Formula	Symmetry	Case	Theory	Remark	Volume [Å^3/atom]
GaAlN2	R3m	-	optB88-vdW	-	11.1
Ga2AlP2As	I-4m2	-	r2SCAN	-	21.1
MgPtCuIn	F-43m, no. 216	-	HSE06	-	16.4
CaCo2SiSb	I4mm, no. 107	-2.4% biaxial strain in the (001) plane	HSE06	-	16.4
ZrZnCoAl	F-43m, no. 216	-	PET-OMat-S (machine-learned potential)	-	15.0
AgInTeSe	I212121	-	OFR2	-	30.1
MgBeSe2	I-42d, no. 122	-	PBEsol	-	21.1
MnCdZnO3	P-3m1	-	vdW-DF2	not the ground state	12.4